Calculated properties

We ran r²SCAN with HSE06's shift on non-crystalline Ge15Se50Te35 (remark: a learned potential made the glass; this method failed a lab check: Tauc gap, between like materials) and found that its calculated Tauc gap is 1.06 eV. We ran r²SCAN with HSE06's shift on non-crystalline 88SiO2·12ZrO2 (remark: a learned potential made the glass) and found that its calculated Tauc gap is 6.54 eV and its refractive index at 633 nm is 1.512. We ran r²SCAN with HSE06's shift on non-crystalline 49.3La2O3-50.7HfO2 (mol%) (remark: a learned potential made the glass) and found that its calculated Tauc gap is 5.24 eV and its refractive index at 633 nm is 2.067. We ran r²SCAN with HSE06's shift on non-crystalline 59.4SiO2-14.3B2O3-26.3ZrO2 (mol%) (remark: a learned potential made the glass) and found that its calculated Tauc gap is 6.01 eV and its refractive index at 633 nm is 1.642. We ran r²SCAN with HSE06's shift on non-crystalline 38.9B2O3-61.1SiO2 (mol%) (remark: a learned potential made the glass) and found that its calculated Tauc gap is 8.25 eV and its refractive index at 633 nm is 1.471. When non-crystalline Sb34Ge25Te41 is calculated with r²SCAN with HSE06's shift (remark: a learned potential made the glass; this method failed a lab check: Tauc gap, between like materials), the calculated Tauc gap is 0.339 eV. When non-crystalline 89HfO2·11SiO2 is calculated with r²SCAN with HSE06's shift (remark: a learned potential made the glass), the calculated Tauc gap is 5.51 eV and the refractive index at 633 nm is 2.034. We ran r²SCAN with HSE06's shift on non-crystalline 86.4HfO2-13.6Nb2O5 (mol%) (remark: a learned potential made the glass) and found that its calculated Tauc gap is 4.44 eV and its refractive index at 633 nm is 2.126.